DFT results

Formula & Space group & Case & Method & Specific surface energy [J/m²] \\
\hline
PON(100) slab & Ima2 & - & DFT (r2SCAN) & 1.2 \\
MgSi$_{2}$P$_{2}$Cl$_{2}$(0001) slab & R$\bar{3}$m & - & r²SCAN+rVV10 & 0.1 \\
Zn$_{2}$Mo(20$\bar{2}$1) slab & P6$_{3}$/mmc & - & DFT (r2SCAN) & 2.1 \\
Li2BaW2O8 & C2/c & (211) surface & DFT (r2SCAN) & 0.4 \\
CoFe$_{2}$(213) slab & I4/mmm & - & DFT (r2SCAN) & 2.9 \\
CsKPdP2 & Cmcm & (010) surface & r²SCAN+rVV10 & 0.4 \\
wurtzstannite SnZnCu$_{2}$S$_{4}$(010) slab & - & - & DFT (r2SCAN) & 0.2 \\
Cs3GaOS2 & P21/c & (010) surface & DFT (r2SCAN) & 0.3 \\